Within r2SCAN meta-GGA, a nanosheet of SnO (in-plane strain: +4%, biaxial) is found to have a lowest zone-center optical phonon frequency (negative if imaginary) of 101.7 cm-1.